PBEsol predicts that Hf2TiWN4 in P2/m (remark: doubtful: it includes the strain energy of another functional's geometry) has an energy of formation of -1.49 eV per atom.
PBE predicts that Bi2Sb2SeTe5 in No. 6 has an energy of formation of -0.20 eV per atom.